{"formula": "tetragonal FeTe", "sg": "P4/nmm", "case": "sheet, 4 layers", "xc": "PBE+D3(BJ)", "cleaving energy [J/m²]": 0.6}
{"formula": "TiS2", "sg": "P-3m1", "case": "sheet, 4 layers", "xc": "DFT-LDA", "cleaving energy [J/m²]": 0.4}
{"formula": "ZrPtSe2Te2", "sg": "Pm", "case": "sheet, 2-layer slab", "xc": "PBE+D3(BJ)", "cleaving energy [J/m²]": 0.6}
{"formula": "Hf3TiS8", "sg": "P2/m", "case": "sheet, 2 layers", "xc": "r2SCAN+D3(BJ)", "cleaving energy [J/m²]": 0.4}